Computed values

baddeleyite-type HfO₂, N–F complex (N_{O}–Fᵢ), charge -1, spin 1/2, on the O site with 3 Hf at a mean 2.08 Å, about C1 symmetry, nucleus: Hf with 7 O at 2.04 to 2.25 Å, 4.37 Å from the atom with the most spin
functional: PBEsol on HSE06 geometries
remark: this charge is never the stable one; the isotropic part lacks core polarization
¹⁷⁷Hf isotropic hyperfine parameter a_iso: 9.19 MHz
b(¹⁷⁷Hf) in A∥ = a + 2b: 1.46 MHz